Crystal, System, Method, Remark, Result
Cl-terminated Si(001)-2×1 (except at the reaction site), "reaction Br* + H* → HBr(g) (recombinative desorption) at the two atoms of one dimer (Ge-Br and Ge-H), 2.36 nm² cell", r²SCAN+rVV10, not checked against measurements, "reaction energy (to the separated products) 2.28 eV; reaction energy (to the adsorbed products, before desorption) 1.62 eV; desorption energy of the gaseous product 0.67 eV"
"P42/nmc-phase Hf0.5Zr0.5O2 whose cation sites are 6.25% B and whose O sites are 1.56% vacant, the vacancies compensating the dopant", "stress-free, one quasi-random Hf15Zr15B2O63 cell", r2SCAN, "not checked against measurements; the tetragonal cell is distorted, and is tetragonal only on average", mean optical permittivity 4.74
amorphous phase of InGaZnO4 (3 K/ps quench), "O atom (bonded to 1 In, 1 Ga and 1 Zn; 2.85 Å from the defect) at interstitial H (charge -1; as H on metal; nearest metals Zn at 1.8 Å, In at 2.0 Å, Zn at 2.1 Å, Ga at 3.1 Å and Ga at 3.4 Å)", r2SCAN, "not checked against measurements; a learned potential made the glass; usually not the lowest form at this charge; includes a lasting rearrangement of the glass; without the cell's charged background, about 0.2 eV higher per unit of positive charge; with the core hole its sign may differ", initial-state O 1s binding-energy shift (relative to its element's mean in the defect-free film) -0.27 eV; initial-state O 1s binding-energy shift (relative to the same atom without the defect) 0.09 eV
two-atom system of uncharged Ge and Xe in free space, "lowest electronic state found, relative to the separate atoms", scalar-relativistic MP2, not checked against measurements, interaction energy (0.7 Å apart) 839.6 eV; interaction energy (0.8 Å apart) 511.2 eV; interaction energy (0.9 Å apart) 315.3 eV; interaction energy (1 Å apart) 201.1 eV; interaction energy (1.1 Å apart) 133.0 eV; interaction energy (1.2 Å apart) 90.38 eV